crystal & space group & theory & remark & result \\
\hline
RbLiPdF$_6$ & P312 & HSE & doubtful: it includes the strain energy of another functional's geometry & E$_f$ -2.2 eV/atom \\
MgYAlGe$_2$ & P3m1 & r²SCAN & - & N(E) within ~0.2 eV of E$_F$ 0.126 states/eV per atom; Drude ħω_p (rms average over x, y and z) 1.695 eV; bare in-plane plasma frequency ω$_p$,ab 1.853 eV; directionally averaged resistivity–mean free path product 72.36 10⁻¹⁶ Ω m²; ab-plane ρ × λ 57.02 10⁻¹⁶ Ω m² \\